DFT results

r²SCAN+SOC predicts that electrons in Cs2S2 in Immm has a Seebeck coefficient at 600 K (doping 1e+18 per cm³) of -600 μV/K, a Seebeck coefficient at 600 K (doping 1e+19 per cm³) of -403 μV/K, a Seebeck coefficient at 600 K (doping 1e+20 per cm³) of -213 μV/K and a Seebeck coefficient at 600 K (doping 1e+21 per cm³) of -72 μV/K.

HSE06+SOC predicts that mobile electrons in SrLa2HfO6 in R3 has a highest power factor over relaxation time (300 K) of 3.6 ×10¹⁰ W/(m K² s), a highest power factor over relaxation time (600 K) of 11 ×10¹⁰ W/(m K² s) and a highest power factor over relaxation time (900 K) of 20 ×10¹⁰ W/(m K² s).

r2SCAN gives Na3Ca2TaO6 in Fddd (calculated at 600 K) a lattice thermal conductivity (a) of 2.3 W/(m K), a lattice thermal conductivity (b) of 2.3 W/(m K) and a lattice thermal conductivity (c) of 2.2 W/(m K).

r2SCAN gives Pb2MgTeO6 in Fm-3m an energy of formation of -1.61 eV per atom.

r²SCAN+rVV10 predicts that KLaSiSe4 in P2_1 has a rms displacement along one axis at 298 K (K) of 0.174 Å, a rms displacement along one axis at 298 K (La) of 0.119 Å, a rms displacement along one axis at 298 K (Si) of 0.113 Å and a rms displacement along one axis at 298 K (Se) of 0.130 Å.

HSE06+SOC predicts that hole transport in Sb3O4Cl in P2/c has a Seebeck coefficient at 300 K (doping 1e+18 per cm³) of 694 μV/K, a Seebeck coefficient at 300 K (doping 1e+19 per cm³) of 496 μV/K, a Seebeck coefficient at 300 K (doping 1e+20 per cm³) of 298 μV/K and a Seebeck coefficient at 300 K (doping 1e+21 per cm³) of 114 μV/K.

r²SCAN+SOC predicts that holes in Y2VO4(PO4) in I-4m2 has a Seebeck coefficient at 300 K (doping 1e+18 per cm³) of 715 μV/K, a Seebeck coefficient at 300 K (doping 1e+19 per cm³) of 517 μV/K, a Seebeck coefficient at 300 K (doping 1e+20 per cm³) of 321 μV/K and a Seebeck coefficient at 300 K (doping 1e+21 per cm³) of 143 μV/K.

r2SCAN gives SrSc2F8 in C2/m (at 300 K) a lattice thermal conductivity within one 100 nm grain (a) of 3.1 W/(m K), a lattice thermal conductivity within one 100 nm grain (b) of 2.4 W/(m K) and a lattice thermal conductivity within one 100 nm grain (c) of 3.1 W/(m K).